Task: estimate the RPBE//rev-vdW-DF2 result for a COD overlayer on Rh(100) (1.82 nm² cell, cod: 1,5-cyclooctadiene) (remark: not checked against measurements).
Answer: average adsorption energy per adsorbate at a coverage of 0.6 nm⁻² (negative if bound) -0.34 eV, average adsorption energy per adsorbate at a coverage of 1.1 nm⁻² (negative if bound) -0.28 eV, average adsorption energy per adsorbate at a coverage of 1.7 nm⁻² (negative if bound) 0.08 eV, average adsorption energy per adsorbate at a coverage of 2.2 nm⁻² (negative if bound) 0.28 eV, average adsorption energy per adsorbate at a coverage of 2.8 nm⁻² (negative if bound) 0.03 eV and average adsorption energy per adsorbate at a coverage of 3.9 nm⁻² (negative if bound) 0.96 eV